First-principles data

According to RPBE, the Sr2Ca3C3P2 (0 1 0) surface [Pnma] has a *NH adsorption energy ΔE from RPBE of 0.40 eV.